Within SevenNet-l3i5 (machine-learned potential), the In₃AlP₄(010) surface [Cm] (4.1 Å film) is found to have a surface energy per unit area of 0.5 J/m2.

the Ta₂MoCN₂(010) surface [Amm2] (9.1 Å film) was studied in r²SCAN, where its surface energy per unit area equals 3.6 J/m2.

Within r²SCAN, the In₄GaAs₅(11-20) surface [R3m] (4.2 Å film) (remark: doubtful: it includes the strain energy of another functional's geometry) is found to have a surface energy per unit area of 0.5 J/m2.

Within r²SCAN+rVV10, the MgO(110) surface [F-43m] (8.0 Å film) (remark: doubtful: it includes the strain energy of another functional's geometry) is found to have a surface energy per unit area of 1.7 J/m2. In experiments on MgO (Fm-3m), the mean surface energy is 1 J/m² (298 K, in vacuum).